reaction Ru(EtCp)2(g) + 1/2 Si2H6(g) → RuSi(s) + 2 cyclo[C(CHCH3)CHCHCHCH](g) + 5/2 H2(g) by optB88-vdW//rev-vdW-DF2 (remark: this method missed its lab check, putting depositions too far uphill) -> ZPE-uncorrected reaction energy (electronic energies only) 1.10 eV, ΔrG at 200 °C, pi = 1 bar for every gas -1.33 eV, ΔrG at 300 °C, pi = 1 bar for every gas -1.77 eV, ΔrG at 400 °C, pi = 1 bar for every gas -2.20 eV
reaction Ru(PhEt)(chd)(g) + 4 N2H4(g) → Ru(s) + C6H6(g) + 8 HCN(g) + 10 H2(g), PhEt: ethylbenzene, chd: 1,3-cyclohexadiene by r2SCAN+rVV10//rev-vdW-DF2 (remark: this method missed its lab check, putting depositions too far uphill) -> ZPE-uncorrected reaction energy (electronic energies only) 11.09 eV, ΔrG at 200 °C, pi = 1 bar for every gas -1.09 eV, ΔrG at 300 °C, pi = 1 bar for every gas -3.06 eV, ΔrG at 400 °C, pi = 1 bar for every gas -5.06 eV
the reaction IrH(PF3)4(g) + 1/4 CH3CH2OH(g) → Ir(s) + 4 PF3(g) + 1/2 CH4(g) + 1/4 H2O(g) by optB88-vdW//rev-vdW-DF2 (remark: this method missed its lab check, putting depositions too far uphill) -> ZPE-uncorrected reaction energy (electronic energies only) 1.57 eV, ΔrG at 200 °C, pi = 1 bar for every gas -1.28 eV, ΔrG at 300 °C, pi = 1 bar for every gas -1.83 eV, ΔrG at 400 °C, pi = 1 bar for every gas -2.36 eV
reaction 3 Mo(CO)6(g) + SiH3N(CH3)2(g) → Mo3Si(s) + CH3NCH2(g) + 18 CO(g) + 2 H2(g) by optB88-vdW//rev-vdW-DF2 (remark: this method missed its lab check, putting depositions too far uphill) -> ZPE-uncorrected reaction energy (electronic energies only) 15.47 eV, ΔrG at 200 °C, pi = 1 bar for every gas 2.85 eV, ΔrG at 300 °C, pi = 1 bar for every gas 0.47 eV, ΔrG at 400 °C, pi = 1 bar for every gas -1.87 eV
reaction 13/3 Al(CH3)3(g) + TiF4(g) → Al3Ti(s) + 4/3 AlF3(g) + 13/2 C2H6(g) by r2SCAN+rVV10//rev-vdW-DF2 (remark: this method missed its lab check, putting depositions too far uphill) -> ZPE-uncorrected reaction energy (electronic energies only) -5.10 eV, ΔrG at 200 °C, pi = 1 bar for every gas -4.58 eV, ΔrG at 300 °C, pi = 1 bar for every gas -4.57 eV, ΔrG at 400 °C, pi = 1 bar for every gas -4.54 eV
the reaction Ir(acac)3(g) → Ir(s) + 27/4 C(s) + 3 CO2(g) + 21/4 CH4(g), acac: acetylacetonate by rev-vdW-DF2 (remark: this method missed its lab check, putting depositions too far uphill) -> ZPE-uncorrected reaction energy (electronic energies only) -4.68 eV, ΔrG at 200 °C, pi = 1 bar for every gas -9.81 eV, ΔrG at 300 °C, pi = 1 bar for every gas -10.78 eV, ΔrG at 400 °C, pi = 1 bar for every gas -11.72 eV
reaction 14 CuAl2(s) + Cu(P(CH3)3)(acac)(g) → 2/3 Al2O3(s) + 8/3 Al4C3(s) + 15 CuAl(s) + AlP(s) + 8 H2(g), acac: acetylacetonate by rev-vdW-DF2 (remark: this method missed its lab check, putting depositions too far uphill) -> ZPE-uncorrected reaction energy (electronic energies only) -9.52 eV, ΔrG at 200 °C, pi = 1 bar for every gas -13.74 eV, ΔrG at 300 °C, pi = 1 bar for every gas -14.25 eV, ΔrG at 400 °C, pi = 1 bar for every gas -14.76 eV
reaction Ta((CH3)3CN)(N(CH3)2)3(g) + 2/3 Si3H8(g) → TaSi2(s) + CH3C(CH2)CH3(g) + 2 CH3NCH2(g) + 2 HCN(g) + 37/6 H2(g) by rev-vdW-DF2 (remark: this method missed its lab check, putting depositions too far uphill) -> ZPE-uncorrected reaction energy (electronic energies only) 6.27 eV, ΔrG at 200 °C, pi = 1 bar for every gas -0.96 eV, ΔrG at 300 °C, pi = 1 bar for every gas -2.22 eV, ΔrG at 400 °C, pi = 1 bar for every gas -3.48 eV
the reaction W((CH3)3CN)2(N(CH3)2)2(g) + 2 SiHCl3(g) + 3 H2(g) → WSi2(s) + 2 CH3C(CH2)CH3(g) + 2 CH3NCH2(g) + 6 HCl(g) + 2 NH3(g) by optB88-vdW//rev-vdW-DF2 (remark: this method missed its lab check, putting depositions too far uphill) -> ZPE-uncorrected reaction energy (electronic energies only) 7.01 eV, ΔrG at 200 °C, pi = 1 bar for every gas 2.39 eV, ΔrG at 300 °C, pi = 1 bar for every gas 1.47 eV, ΔrG at 400 °C, pi = 1 bar for every gas 0.55 eV
reaction 7 CoSi2(s) + Co(CO)4(g) → 8 CoSi(s) + 2 SiO2(s) + 4 SiC(s) by optB88-vdW//rev-vdW-DF2 (remark: this method missed its lab check, putting depositions too far uphill) -> ZPE-uncorrected reaction energy (electronic energies only) -14.68 eV, ΔrG at 200 °C, pi = 1 bar for every gas -12.64 eV, ΔrG at 300 °C, pi = 1 bar for every gas -12.24 eV, ΔrG at 400 °C, pi = 1 bar for every gas -11.83 eV
the reaction Ni(CH2CHCH2)Cp(g) + SiH4(g) → NiSi(s) + CpH(g) + CH3CHCH2(g) + H2(g) by RPBE//rev-vdW-DF2 (remark: this method missed its lab check, putting depositions too far uphill) -> ZPE-uncorrected reaction energy (electronic energies only) -2.03 eV, ΔrG at 200 °C, pi = 1 bar for every gas -2.58 eV, ΔrG at 300 °C, pi = 1 bar for every gas -2.72 eV, ΔrG at 400 °C, pi = 1 bar for every gas -2.85 eV
reaction Ir(acac)(CO)2(g) + 2 AlI3(g) → IrAl(s) + Al(acac)I2(g) + 2 CO(g) + 2 I2(g), acac: acetylacetonate by r2SCAN+rVV10//rev-vdW-DF2 (remark: this method missed its lab check, putting depositions too far uphill) -> ZPE-uncorrected reaction energy (electronic energies only) 0.84 eV, ΔrG at 200 °C, pi = 1 bar for every gas -0.38 eV, ΔrG at 300 °C, pi = 1 bar for every gas -0.61 eV, ΔrG at 400 °C, pi = 1 bar for every gas -0.83 eV
reaction 3/2 Co(s) + O2(g) → 1/2 Co3O4(s) by rev-vdW-DF2 (remark: not checked against measurements) -> ZPE-uncorrected reaction energy (electronic energies only) -4.09 eV, ΔrG at 200 °C, pi = 1 bar for every gas -3.09 eV, ΔrG at 300 °C, pi = 1 bar for every gas -2.89 eV, ΔrG at 400 °C, pi = 1 bar for every gas -2.70 eV
the reaction Mo((CH3)3CN)2(N(CH3)2)2(g) + 8 CH3OH(g) → Mo(s) + 2 HN(CH3)2(g) + 8 HCHO(g) + N2(g) + 8 CH4(g) by rev-vdW-DF2 (remark: this method missed its lab check, putting depositions too far uphill) -> ZPE-uncorrected reaction energy (electronic energies only) 4.26 eV, ΔrG at 200 °C, pi = 1 bar for every gas -3.69 eV, ΔrG at 300 °C, pi = 1 bar for every gas -5.08 eV, ΔrG at 400 °C, pi = 1 bar for every gas -6.45 eV
the reaction 5 Al(C2H5)3(g) + TiI4(g) → TiAl(s) + 4 Al(C2H5)2I(g) + 7/2 C2H4(g) + 7/2 C2H6(g) by optB88-vdW//rev-vdW-DF2 (remark: this method missed its lab check, putting depositions too far uphill) -> ZPE-uncorrected reaction energy (electronic energies only) -0.01 eV, ΔrG at 200 °C, pi = 1 bar for every gas -3.22 eV, ΔrG at 300 °C, pi = 1 bar for every gas -3.86 eV, ΔrG at 400 °C, pi = 1 bar for every gas -4.48 eV
reaction TiBr4(g) + 3/2 NH3(g) → TiN(s) + 1/4 NHNH(g) + 4 HBr(g) by RPBE//rev-vdW-DF2 (remark: this method missed its lab check, putting depositions too far uphill) -> ZPE-uncorrected reaction energy (electronic energies only) 3.34 eV, ΔrG at 200 °C, pi = 1 bar for every gas 1.94 eV, ΔrG at 300 °C, pi = 1 bar for every gas 1.74 eV, ΔrG at 400 °C, pi = 1 bar for every gas 1.54 eV